At the r²SCAN+rVV10 level, a cluster of 2 tin atoms on a silanized, (101)-oriented α-cristobalite SiO₂ substrate with 2.4 trimethylsilyloxy and 2.4 OH groups per square nanometre (lowest form found, unreacted with the surface) (remark: this method missed its lab check; an atom lies within the surface; may include a change of the surface itself; includes the cost of raising sunken adatoms to the surface) shows an E_b/n relative to isolated adatoms (positive = attractive) of 0.88 eV and a ΔE for detaching one adatom to infinite separation on the surface of 1.76 eV. At the HSE06 (relaxed in HSE06) level, oxygen vacancy in amorphous mixed In–Sb oxide, metal ratio In:Sb = 5:1 (Fermi level at the conduction band minimum, against ½O2) (remark: a learned potential made the glass; not checked against measurements; some of its traps are shallow in r2SCAN, and may ionise in a larger cell; at some sites another trap is over 1 eV lower) shows a σ(E_f) over sites, q = 0 of 0.47 eV. According to HSE06 ΔSCF on r²SCAN+rVV10 geometries, a Ga atom (in C4H12GaN2; bonded to 2 N, and to 2 O of the surface) of the adsorbed product of the step O-H* + Ga(NMe2)3 → O-Ga(NMe2)2* + HNMe2 on (1̄11)-oriented monoclinic HfO₂ after surface hydroxylation (2.3 × 10¹⁴ terminal and 2.3 × 10¹⁴ bridging OH groups/cm²) (coverage 0.76 per nm²) (remark: its lab check passed, but had no case like this; its calibration, in a metal, may not carry over; the product may have lower forms) has a Ga 2p3/2 binding energy (referenced to the vacuum level of the adsorbate-free surface, calibrated to one measured line) of 1122.35 eV. At the r²SCAN level, a Ga atom (bonded to 5 O; 3.40 Å from the defect) at an O vacancy holding one H (charge -1; as H on metal; the missing O was bonded to 2 In and 2 Zn; nearest metals Zn at 1.7 Å, In at 1.8 Å, Zn at 2.0 Å, In at 2.4 Å and In at 3.5 Å) in amorphous In-Ga-Zn oxide (In:Ga:Zn = 2:1:3) (remark: such values missed their lab check; a learned potential made the glass; it may ionize in a larger cell; metals trap two of the electrons, and in HSE06 such forms are almost never as stable as charge +1) shows a C_Q(⁷¹Ga) of 16.4 MHz and an EFG asymmetry parameter η of 0.72. According to r²SCAN-D4//ωB97X-D3(BJ), the reactant complex of the gas-phase silylation Cu(acac)2 + SiHCl3 → Cu(SiCl3)(acac) + Hacac (doublet; Hacac: acetylacetone (enol), acac: acetylacetonate) (remark: not checked against measurements) has an enthalpy at 298 K with respect to the infinitely separated reactants of -25.2 kJ mol⁻¹. At the ωB97M-V/SMD//B3LYP-D4 level, the first transition structure for scission of the Zr-O bond of Zr(OH)₃-OZr(OH)₃, a molecular model of ZrO₂, by the F⁻ ion in water (4 further explicit waters, etchant at 1 mol/L, a path on which the metal first binds the new group; at this point: Zr-F forms) shows a Zr-O WBO (bond to leaving group) of 0.49, a net atomic charge of the zirconium centre from intrinsic atomic orbitals of 1.72 e, a q_IAO(leaving O) of -0.83 e and a WBI(Zr–F, forming) of 0.10. According to DD-r²SCAN, Ge on Si's site next to Ge on Si's site in beta-Si3N4 [P63/m] (net spin 1 μB at charge -1 and 0 μB at charge -2, in a metastable form at charge -1) (remark: it has rearranged away from the named sites; one charge is never the lowest (negative U); such values missed their lab check) has a free-to-bound emission linewidth at 0 K (electron capture in charge state -1) of 0.60 eV and a PL band width W(0 K) for hole capture by the -2 state of 0.51 eV. According to r²SCAN, an O atom (bonded to 2 Ga and 1 Zn; 3.58 Å from the defect) at an O vacancy (charge 0; the missing O was bonded to 3 Ga; nearest metals Ga at 1.5 Å, Ga at 1.7 Å, Ga at 2.4 Å, Ga at 3.1 Å and Ga at 3.4 Å) in amorphous Ga-Zn oxide (Ga:Zn = 5:1) (remark: not checked against measurements; a learned potential made the glass; with the core hole its sign may differ) has an initial-state O 1s core-level shift (CLS) from the mean O binding energy in the defect-free film of -0.09 eV and a ΔE_B(O 1s, initial state) with respect to the same site in the defect-free cell of 0.01 eV. According to rev-vdW-DF2, the band of the Ga-O stretch of O bonded to Ga and Mo (mixed with the symmetric Mo-O stretch of O bonded to Ga and Mo; the lower in wavenumber of 2 such; one mode per cell) at the reacting site after the step O-H* + O-MoO2Cl* → (O)2MoO2* + HCl (earlier: MoO2Cl2 binds at O-H and loses Cl as HCl) on a-InGaZnO₄ surface at a coverage of 6.9 OH/nm² (1.2 nm² cell) (remark: one small patch, and a learned potential made the glass; the product may have lower forms) has an average length of the stretching bonds of 1.884 Å. According to PBE0-D3(BJ)/SMD//B3LYP-D4, the aqueous cleavage of the Si-Ge bond of SiH2-Ge on an edge of a ten-atom cage cut from silicon and capped with H, as on a (100) face, with Si elsewhere (a cluster model of SiGe) by water (3 further explicit waters, in pure water, direct path with no adduct) (remark: this method missed its lab check; the change with temperature is unreliable; ωB97M-V's barriers for Ge and SiGe are far above those from measured etch rates) has a decadic logarithm of the Eyring–Polanyi rate per bond in s⁻¹ at 80 °C in neat water of -2.4 and a decadic logarithm of the Eyring–Polanyi rate per bond in s⁻¹ at 160 °C in neat water of -1.1. According to r²SCAN, substitutional Nb on the Si site at the 90° Shockley partial dislocation in Si [Fd3̄m, No. 227] (Burgers vector 1/6⟨112⟩, line along ⟨110⟩, glide plane (111), core structure: glide set, with the double-period reconstruction, one defect per 15.4 Å of line) (remark: this method missed its lab check) has a segregation energy to the dislocation for charge state 0, sign chosen so that positive means attraction of 1.40 eV, a segregation energy to the dislocation for charge state +1, sign chosen so that positive means attraction of 1.26 eV and a segregation energy to the dislocation for charge state -1, sign chosen so that positive means attraction of 1.27 eV. At the HSE06 level, a Zr dopant on a C site (Zr(C)) in Si₂CN₄ [Aea2, No. 41] (remark: this charge state isn't settled) shows a r_min(Zr–N), charge state q = +2 of 1.82 Å, a Δr(Zr) from the lattice site, q = +2 of 1.91 Å, a r_min(Zr–N), charge state q = +1 of 1.89 Å, a Δr(Zr) from the lattice site, q = +1 of 1.59 Å, a r_min(Zr–N), charge state q = 0 of 1.86 Å and a Δr(Zr) from the lattice site, q = 0 of 1.48 Å. At the r²SCAN-D4//rev-vdW-DF2 level, solid Ti(C9H15N2)(C5H5)Cl2 (C9H15N2 has SMILES CC(C)c1cc(C(C)C)[n-]n1) (molecular crystal, space group P21/c, 12 formula units per primitive cell) (remark: the same calculation in rev-vdW-DF2 missed its lab check on differences between like compounds) shows an electronic energy change on sublimation (no vibrational terms) of 114.4 kJ mol⁻¹, a heat of sublimation at 298 K (approximated as static energy − 2RT) of 109.5 kJ mol⁻¹ and a D4 contribution to ΔE_sub (static) of 67.8 kJ mol⁻¹. According to r²SCAN with half a core hole, an O atom (neighbours Ga at 1.94 Å (which has 5 O), Ga at 2.09 Å (6 O), In at 2.22 Å (5 O), In at 2.24 Å (6 O)) in amorphous ternary oxide containing indium and gallium in a mole ratio of 1 to 1 (defect-free, quenched sample 5, 1 eV broadening, energy scale calibrated to ZnO's measured peak) (remark: such values missed their lab check; a learned potential made the glass) has an O K-edge XANES onset energy at σ = 0.25 Mb of 532.15 eV, a centroid energy of the O K-edge absorption spectrum between 528 and 548 eV of 538.79 eV and a position of the only O K-edge absorption peak of 535.8 eV. At the RPBE//rev-vdW-DF2 level, the reaction Rh(hfac)(CO)₂* → Rh(CF₃C(O)CC(CF₃)O)(CO)₂* + H* on Rh(111) precovered with 5.7 CO per nm² (1.57 nm² cell, hfac: hexafluoroacetylacetonate) (remark: the barrier may be too high, as the path starts above the reactants' lowest state) shows a transition-state energy referenced to the vapor-phase reactant of 2.60 eV and an E_TS(covered) − E_TS(clean), both relative to the gas phase of 1.72 eV. According to HSE06, interstitial O near the interface of SiO₂ on the polar faces of 4H-SiC (0.6 Å into the amorphous SiO2 from interface 2, the C face, (000-1), of 4H-SiC against SiO2, bonded to 1 C + 2 Si at charge +2, bonded to 2 Si at charge -2) (remark: one site in one model) has a total spin magnetic moment (q = +1) of 1 μ_B, a d_min of the O atom (bond to C, q = +1) of 1.297 Å, a net atomic charge on the O atom from IAO population analysis, charge state +1 of -0.50 e and a maximum on-site spin moment from Hirshfeld partitioning, on C, charge state +1 of 0.23 μ_B. At the RPBE//r²SCAN+rVV10 level, the ligand transfer F* + AlCl(CH3)2 → CH3* + AlFCl(CH3), which hands CH3 to a top Zr atom (originally bonded to 5 F and 3 O; already with 1 CH3 in place of as many F) on surface-fluorinated monoclinic ZrO₂(1̄11) (F coverage: 18.0 atoms/nm²) (1.33 nm² cell) (remark: not checked against measurements; the starting surface has a lower form; the surface is metastable, as it has a lower form) shows a pre-reaction adsorption energy, negative for a bound state of -0.09 eV and an energy of the separated products relative to the separated reactants of 0.86 eV. According to r²SCAN, an O atom (bonded to 1 Ga and 2 Zn; 1.69 Å from the defect) at interstitial H (charge -1; as a hydroxyl; nearest metals Zn at 2.3 Å, Zn at 2.4 Å, Zn at 2.6 Å, Ga at 2.6 Å and Zn at 2.6 Å) in amorphous ternary oxide containing gallium and zinc in a mole ratio of 1 to 5 (remark: not checked against measurements; a learned potential made the glass; metals trap two of the electrons, and in HSE06 such forms are almost never as stable as charge +1; includes a lasting rearrangement of the glass; without the cell's charged background, about 0.2 eV higher per unit of positive charge; with the core hole its sign may differ) has an initial-state O 1s core-level shift (CLS) from the mean O binding energy in the defect-free film of -0.41 eV and a ΔE_B(O 1s, initial state) with respect to the same site in the defect-free cell of 0.12 eV. At the r²SCAN+rVV10 level, the reaction Si-O + HBr → Si-Br + H-O of one molecule with one Si-O bond in BPSG with an atomic ratio B:P:Si = 3:2:14 (modeled as Si₂₈B₆P₄O₇₅) (at one 1.6 Å bond picked for a low product, with the attacked Si bonded to 4 O, and the leaving O to 1 B and 1 Si at an angle of 140° to the bond, in the product) (remark: the glass is a bond-switching model) shows a partial charge of the attacked silicon from Bader analysis of 3.16 e, a net Bader charge on the departing O of -1.50 e, an atoms-in-molecules (AIM) net charge of the molecule's bromine of -0.68 e and a QTAIM charge of the transferred H atom of 0.67 e. According to HSE06-D3(BJ)//r²SCAN+rVV10, the reaction Sn(PEt3)* + 4 F* → Sn vacancy + SnF4(PEt3)(g) at a top Sn atom (originally bonded to 6 F) on SnF₄(001) slab (1.65 nm² cell) (remark: not checked against measurements; a state may be metastable) has a desorption energy of the etching product of 5.02 eV. According to r²SCAN, a Ge dopant on a Ga site neighboring a F dopant on a N site (Ge(Ga)–F(N)) in α-GaN (net spin 1 μB at charge +2 and 0 μB at charge +1) (remark: one charge is never the lowest (negative U); the pair isn't bound at some charges; such energies were too low in their lab check) has a classical (Franck-Condon) emission energy for radiative electron capture at charge +2 of 0.55 eV and a vertical photoionisation energy for hole release from charge state +2 of 1.81 eV. At the RPBE//rev-vdW-DF2 level, the reaction acac* + H2O2* → Hacac* + OOH* on Ni(111) (Hacac: acetylacetone (enol), acac: acetylacetonate) (remark: only an estimate, as no saddle converged; a reactant or product has no intact minimum) shows an activation barrier with respect to the separately adsorbed reactants of 0.57 eV. According to optB88-vdW on rev-vdW-DF2 geometries, an ordered monolayer of the thiol C10H5F17S (R-SH → RS* + ½ H2, R = 1H,1H,2H,2H-perfluorodecyl) on pristine Pt(111) (remark: not checked against measurements; a small difference, which magnifies errors) has a differential reaction energy per molecule from 2.50 to 3.00 molecules/nm² (negative = favorable) of -1.9 eV and a differential reaction energy per molecule from 3.00 to 3.75 molecules/nm² (negative = favorable) of -2.2 eV. According to r²SCAN, an O atom (bonded to 4 Zn; 3.90 Å from the defect) at an O vacancy holding one H (charge -1; as H on metal; the missing O was bonded to 1 Ga and 3 Zn; nearest metals Zn at 1.5 Å, Ga at 1.7 Å, Zn at 2.0 Å, Zn at 2.3 Å and Ga at 3.5 Å) in non-crystalline In–Ga–Zn oxide with [In]:[Ga]:[Zn] = 1:3:6 (remark: such values missed their lab check; a learned potential made the glass; metals trap two of the electrons, and in HSE06 such forms are almost never as stable as charge +1) has a C_Q (e²qQ/h) of ¹⁷O of 4.51 MHz and an EFG asymmetry parameter η of 0.31. At the r²SCAN level, Ca solute in Os [P6₃/mmc, No. 194] (remark: this method missed its lab check on differences between solutes) shows an equilibrium activation energy for diffusion by the vacancy mechanism, relative to its most stable site of 5.45 eV. At the r²SCAN+rVV10 level, rearranged bare-surface C54-TiSi₂(001) with 23.0 O atoms per nm² adsorbed (1.57 nm² cell) (remark: a rebuilt layer, which a real surface needn't reach) shows a mean Bader charge before modification of surface Ti bonded to 1 O of the added atoms of 1.26 e, a Q_Bader (mean, after modification) of surface Ti bonded to 1 added O of 1.41 e, an avg. length of intact Ti–Si/Ti–Ti back bonds, before modification, surface Ti binding 1 added O of 2.708 Å and a bond distance averaged over the intact back bonds from surface Ti carrying 1 added O to its Si and Ti neighbors, after modification of 2.746 Å. According to r²SCAN, an O atom (bonded to 2 In and 1 Ga; 2.92 Å from the defect) at an O vacancy holding two H (charge +2; as one H on metal and a hydroxyl; the missing O was bonded to 3 In and 1 Ga; nearest metals Ga at 2.0 Å, In at 2.1 Å, In at 2.2 Å, In at 2.4 Å and In at 3.6 Å) in amorphous ternary oxide containing indium and gallium in a mole ratio of 3 to 1 (remark: such values missed their lab check; a learned potential made the glass) has a C_Q (e²qQ/h) of ¹⁷O of 4.79 MHz and an EFG asymmetry parameter η of 0.38. According to r²SCAN with HSE06 band edges, a substitutional I dopant (I(Ge)) in diamond-cubic Ge (in the growth that favours it most, with chemical potentials relative to the elements of -1.06 eV for I and 0 eV for Ge) (remark: an unsure finite-size correction; not checked against measurements) has a defect formation energy of the -1 charge state for E_F at the valence band edge of 5.51 eV. At the LDA on r²SCAN+rVV10 geometries level, a free-standing (001) film of 6 cation layers cut from polar orthorhombic (Pca21) Hf0.5Zr0.5O2 (polar axis c, Hf and Zr in alternate planes, 1×2 cell, with 2 × (OH⁻ added on the positive face and H⁺ added on the negative face), doped with 1 Y for Hf and 1 interstitial H per 53 Å² cell, dopants in the outermost cation layer at the polarization's positive face) (remark: not checked against measurements; includes a lasting rearrangement of the host; sensitive to the arrangement of H) shows a vacuum-level step change ΔΔE_vac (doped minus undoped, positive minus negative side of the polarisation) of -0.54 eV. According to r²SCAN, Mo substituting for Si at the coincidence interface of tetragonal MoSi₂(110) with N-terminated TiN(111) (substituting for Si on the interface plane, one antisite atom per 0.71 nm², matched at 4:9 surface cells, rotated by 0.1°, TiN strained by 0.9% and 0.6%) (remark: not checked against measurements; an idealized interface, with no sites tried inside the TiN; the antisite atom relaxes over 1 Å off that site) has a solute binding energy relative to a substitutional site in bulk MoSi₂, negative if bound of -3.09 eV. At the RPBE//r²SCAN+rVV10 level, the etch step *TiI2 + *I → TiI3(g) (the Ti is an adatom, and takes I from the terrace) on Ti(0001) with 3.4 I per nm² on its terrace (1.19 nm² cell) (remark: not checked against measurements; its electronic state is in doubt; r2SCAN+rVV10's magnetism here may be an artefact; the open-shell product is less sure) shows an overall reaction energy to the desorbed products of 3.63 eV and a desorption energy of the gas-phase product from its most stable adsorbed configuration found of 3.63 eV. At the HSE06 ΔSCF on r²SCAN+rVV10 geometries level, a Si atom (bonded to H and 3 Cl, and to O of the surface) of intact adsorbed SiHCl3 on bare MgO(100) (coverage 0.71 per nm²) (remark: its lab check passed, but had no case like this; a bond of the surface opens) shows a Si 2p3/2 binding energy (referenced to the vacuum level of the adsorbate-free surface, calibrated to one measured line) of 107.17 eV.